Calculated properties

- the transition state of the gas-phase protolysis InCl3 + CH3SH → In(CH3S)Cl2 + HCl, singlet path: ωB97X-D3(BJ) length of the In-Cl bond being cleaved 2.65 angstrom, MBO of the breaking In–Cl bond 0.43, length of the H-S bond being cleaved 1.85 angstrom, MBO of the breaking H–S bond 0.30, bond-forming In···S distance 2.42 angstrom, Mayer bond order of the forming In-S bond 0.83
- exit-channel complex of the gas-phase TaCl$_5$ + In(CH$_3$)$_3$ → Ta(CH$_3$)Cl$_4$ + In(CH$_3$)$_2$Cl ligand exchange, 2S+1 = 1: ωB97X-D3(BJ) separation of the indium and chlorine atoms between which the reaction forms a bond 2.55 angstrom, MBO of the In–Cl bond that forms in the reaction 0.45
- product-side complex on the gas-phase silylation pathway from InCl$_3$ + Si$_2$Cl$_6$ to In(SiCl$_3$)Cl$_2$ + SiCl$_4$, 2S+1 = 1: ωB97X-D3(BJ) scissile In–Cl bond distance 2.82 angstrom, Mayer bond order for the indium–chlorine bond that undergoes cleavage in the reaction 0.23, scissile Si–Si bond distance 4.70 angstrom, Mayer BO for the Si-Si bond that undergoes cleavage 0.00, separation of the indium and silicon atoms between which the reaction forms a bond 2.52 angstrom, MBO of the In–Si bond that forms in the reaction 0.89